Si (silicon) (No. 227), Cr interstitial at the interstitial-type Frank partial dislocation, Burgers vector 1/3⟨111⟩, line along ⟨110⟩, fault plane (111), core structure: 5/7 ring, with every atom fourfold, one defect per 15.4 Å of line
functional: HSE06 on r2SCAN geometries
remark: the same calculation in r2SCAN missed its lab check
defect–dislocation interaction energy at defect charge q = +1, with attraction counted as positive: 0.49 eV